First-principles data

the gas-phase dissociative ionization e⁻ + CoH(CO)3 → CoH(CO)2⁺ + CO + 2 e⁻ / ωB97M-V//ωB97X-D3(BJ) (remark: not checked against measurements; unsure, as CCSD(T) disagrees) / reaction threshold energy from thermochemistry at 0 K: 8.54 eV
amorphous In-Ga oxide (In:Ga = 3:1), O atom (bonded to 3 In; 3.07 Å from the defect) (the lower in coupling of 2 such) at interstitial H (charge -1; as H on metal; nearest metals In at 1.9 Å, In at 2.0 Å, Ga at 3.0 Å, In at 3.1 Å and In at 3.4 Å) / HSE06 on r2SCAN geometries (remark: such values missed their lab check; a learned potential made the glass; usually not the lowest form at this charge; includes a lasting rearrangement of the glass) / C_Q(¹⁷O): 5.09 MHz
Si(CH3)3(OSiH3) + NH2OH → Si(CH3)3(ONH2) + SiH3(OH) (in water), undissociated solutes at 1 mol L⁻¹ in pure water, no explicit solvent molecules / ωB97M-V/C-PCM//B3LYP-D4 (remark: checked against only a few measurements) / ΔG at 25 °C: 21.3 kJ mol⁻¹
electron-induced cleavage of a free W(PF3)2 molecule into neutral W(PF3), the PF3⁺ fragment ion and 2 outgoing electrons / PBE0-D3(BJ)//ωB97X-D3(BJ) (remark: not checked against measurements; a ground state's spin is unsure) / reaction threshold energy from thermochemistry at 0 K: 12.93 eV
amorphous HfO2 with 6.7 OH per nm², reaction [CH3S]* + HfCp(NMe2)3 → NMe2* + [CH3S]Hf(C5H5)(NMe2)2 (HfCp(NMe2)3 = (cyclopentadienyl)tris(dimethylamido)hafnium) at a full inhibitor layer of methanethiol (bound by MeSH + OH* → CH3S* + H2O; 3.3 per nm²), less one molecule per cell,, 1.19 nm² cell, gas at 10 Pa / transition-state theory on r2SCAN+rVV10 (remark: not checked against measurements; one patch of a glass that a learned potential made; with estimated vibrations) / log10 of the frequency factor for reaction of the adsorbed molecule in s⁻¹ at 250 °C: 10.4 / log10(k/s⁻¹) from the adsorbed state at 250 °C: -1.3
La/Nb co-substituted Pca2₁ ZrO2 (La on 6.25% of cation sites, Nb on 6.25% of cation sites), fully relaxed, one Zr28La2Nb2O64 special quasirandom structure (SQS), single-domain, x_1 along the long axis and x_3 along P, with P referenced to fluorite / r2SCAN+rVV10 / e33 (clamped-ion): 0.66 C m⁻² / internal-strain contribution to the piezoelectric constant e33: -2.67 C m⁻² / clamped-ion elastic modulus C33: 415 GPa
Pt5Al3 in Pbam, r2SCAN structure, axes c < a < b / HSE06 / ⟨v_F⟩: 6.81 ×10⁵ m/s
amorphous In-Ga-Zn-O (In:Ga:Zn = 2:1:2), O atom (bonded to 1 In, 1 Ga and 1 Zn; 3.24 Å from the defect) at an O vacancy holding one H (charge -1; as H on metal; the missing O was bonded to 2 In, 1 Ga and 1 Zn; nearest metals Zn at 1.9 Å, In at 2.0 Å, In at 2.5 Å, Ga at 2.6 Å and Zn at 3.2 Å) / LAK on r2SCAN geometries (remark: such values missed their lab check; a learned potential made the glass; metals trap two of the electrons, and in HSE06 such forms are almost never as stable as charge +1) / C_Q(¹⁷O): 3.03 MHz